DFT results

With r²SCAN+rVV10, we obtain for a freestanding ZrO2 membrane with (101) faces and 6 cation layers, derived from the tetragonal P42/nmc polymorph (hkl in the 3.6 × 3.6 × 5.2 Å setting, 1×2 supercell, unpassivated, 2 Y-substituted Zr sites and 1 O vacancy per 91 Å² cell, dopants in the first cation layer from the surface) (remark: not checked against measurements) a mean doping-induced bond-vector change in cation layer 1 from the dopant-side face of 0.40 Å, a mean doping-induced bond-vector change in cation layer 2 from the dopant-side face of 0.21 Å, a mean doping-induced bond-vector change in cation layer 3 from the dopant-side face of 0.08 Å, a mean doping-induced bond-vector change in cation layer 4 from the dopant-side face of 0.03 Å, a mean doping-induced bond-vector change in cation layer 5 from the dopant-side face of 0.02 Å and a mean doping-induced bond-vector change in cation layer 6 from the dopant-side face of 0.03 Å. With r²SCAN+rVV10, we obtain for a slab model of the monoclinic Hf0.5Zr0.5O2 (-111) surface (P21/c, free-standing, 6 cation layers) (Hf and Zr in alternate planes, 2×1 cell, bare, doped with 2 La for Hf and 1 O vacancy per 88 Å² cell, dopants in the outermost cation layer) (remark: not checked against measurements) a mean doping-induced bond-vector change in cation layer 1 from the dopant-side face of 0.35 Å, a mean doping-induced bond-vector change in cation layer 2 from the dopant-side face of 0.08 Å, a mean doping-induced bond-vector change in cation layer 3 from the dopant-side face of 0.02 Å, a mean doping-induced bond-vector change in cation layer 4 from the dopant-side face of 0.01 Å, a mean doping-induced bond-vector change in cation layer 5 from the dopant-side face of 0.01 Å and a mean doping-induced bond-vector change in cation layer 6 from the dopant-side face of 0.00 Å.